First-principles data

Within transition-state theory on CCSD(T)//PBE0-D3(BJ), the gas-phase reaction Ir(iPr-amd)(CO)2 + NH3 → Ir(NH2)(CO)2 + HiPr-amd (iPr-amd: N,N'-diisopropylacetamidinato) (remark: not checked against measurements; the saddle lies below the separated products; the barrier from the reactants' complex may be much higher) is found to have a log10 k_eff (s⁻¹) per molecule at 100 Pa co-reactant pressure and 400 °C of -1.8.

the gas-phase reaction Mg(OtBu)2 + NH3 → Mg(NH2)(OtBu) + tBuOH was studied in transition-state theory on CCSD(T)//PBE0-D3(BJ) (remark: not checked against measurements; the saddle lies below the separated products; the reactants first form a complex; the barrier from the reactants' complex may be much higher), where its log10 k_eff (s⁻¹) per molecule at 100 Pa co-reactant pressure and 200 °C equals 2.4, its log10 k_eff (s⁻¹) per molecule at 100 Pa co-reactant pressure and 300 °C equals 3.6 and its log10 k_eff (s⁻¹) per molecule at 100 Pa co-reactant pressure and 400 °C equals 4.6.